First-principles data

formula, symmetry, system, functional, result
SrLaAu₂Ge₂, "Imm2, orthorhombic", 197Au Mössbauer resonance, DFT (r2SCAN), Mössbauer quadrupole splitting of gold 4.44 mm/s; gold electric field gradient (Vzz) 41.9 ×10²¹ V/m²; asymmetry parameter of the electric field gradient at Au 0.02
BaAg2AuBr8, P-1, 197Au Mössbauer spectrum, r²SCAN+rVV10, Mössbauer quadrupole splitting of gold 0.76 mm/s; gold electric field gradient (Vzz) 6.70 ×10²¹ V/m²; asymmetry parameter of the electric field gradient at Au 0.68
Ag₂Au₂Zn₃, "C2/m, monoclinic", 197Au Mössbauer resonance, DFT (r2SCAN), Mössbauer quadrupole splitting of gold 0.48 mm/s; gold electric field gradient (Vzz) 4.09 ×10²¹ V/m²; asymmetry parameter of the electric field gradient at Au 0.84
Nb₄Au₂CN, "P3̄m1, trigonal", 197Au Mössbauer resonance, DFT (r2SCAN), Mössbauer quadrupole splitting of gold -3.86 mm/s; gold electric field gradient (Vzz) -36.4 ×10²¹ V/m²; asymmetry parameter of the electric field gradient at Au 0.00
Y₂CoAu, "P4/mmm, tetragonal", 197Au Mössbauer resonance, DFT (r2SCAN), Mössbauer quadrupole splitting of gold -2.05 mm/s; gold electric field gradient (Vzz) -19.3 ×10²¹ V/m²; asymmetry parameter of the electric field gradient at Au 0.00
CaAu₄As, "F4̄3m, cubic", 197Au Mössbauer resonance, DFT (r2SCAN), Mössbauer quadrupole splitting of gold -3.03 mm/s; gold electric field gradient (Vzz) -28.6 ×10²¹ V/m²; asymmetry parameter of the electric field gradient at Au 0.00
Ag₆AuGa, "P4/mmm, tetragonal", 197Au Mössbauer resonance, DFT (r2SCAN), Mössbauer quadrupole splitting of gold 0.09 mm/s; gold electric field gradient (Vzz) 0.81 ×10²¹ V/m²; asymmetry parameter of the electric field gradient at Au 0.00
SrNi2Ir, Pmmn, 193Ir Mössbauer spectrum, DFT (r2SCAN), Mössbauer quadrupole splitting of iridium -2.02 mm/s; iridium electric field gradient (Vzz) -12.7 ×10²¹ V/m²; asymmetry parameter of the electric field gradient at Ir 0.46
Rh₄IrPt₅, "P1̄, triclinic", 193Ir Mössbauer resonance, DFT (r2SCAN), Mössbauer quadrupole splitting of iridium 0.37 mm/s; iridium electric field gradient (Vzz) 2.29 ×10²¹ V/m²; asymmetry parameter of the electric field gradient at Ir 0.57
CaCoIrP2, I-4m2, 193Ir Mössbauer spectrum, DFT (r2SCAN), Mössbauer quadrupole splitting of iridium 0.10 mm/s; iridium electric field gradient (Vzz) 0.61 ×10²¹ V/m²; asymmetry parameter of the electric field gradient at Ir 0.35
AuIrS₂, "R3̄m, rhombohedral", 193Ir Mössbauer resonance, DFT (r2SCAN), Mössbauer quadrupole splitting of iridium 2.24 mm/s; iridium electric field gradient (Vzz) 14.5 ×10²¹ V/m²; asymmetry parameter of the electric field gradient at Ir 0.00
AuSi, "Cmcm, orthorhombic", 197Au Mössbauer resonance, DFT (r2SCAN), Mössbauer quadrupole splitting of gold 5.50 mm/s; gold electric field gradient (Vzz) 51.0 ×10²¹ V/m²; asymmetry parameter of the electric field gradient at Au 0.32
Ra₂ZnIrO₆, "Fm3̄m, cubic", 193Ir Mössbauer resonance, DFT (r2SCAN), Mössbauer quadrupole splitting of iridium 0.02 mm/s; iridium electric field gradient (Vzz) 0.158 ×10²¹ V/m²; asymmetry parameter of the electric field gradient at Ir 0.00
Sr₃Fe₂IrO₉, "C2/m, monoclinic", 193Ir Mössbauer resonance, DFT (r2SCAN), Mössbauer quadrupole splitting of iridium 0.78 mm/s; iridium electric field gradient (Vzz) 4.77 ×10²¹ V/m²; asymmetry parameter of the electric field gradient at Ir 0.64
Ti₂CrAu, "P4/mmm, tetragonal", 197Au Mössbauer resonance, DFT (r2SCAN), Mössbauer quadrupole splitting of gold -2.46 mm/s; gold electric field gradient (Vzz) -23.2 ×10²¹ V/m²; asymmetry parameter of the electric field gradient at Au 0.00
Ca₂Pd₅Au₄, "Fmmm, orthorhombic", 197Au Mössbauer resonance, DFT (r2SCAN), Mössbauer quadrupole splitting of gold -2.07 mm/s; gold electric field gradient (Vzz) -19.3 ×10²¹ V/m²; asymmetry parameter of the electric field gradient at Au 0.21